## La6SbBi5 (space group C2/m), As substituting for Bi (site 1 of 3), 1 in 15
GGA-PBEsol results
density of electronic states g(E) within roughly 0.4 eV on either side of the Fermi level: 0.223 states/eV per atom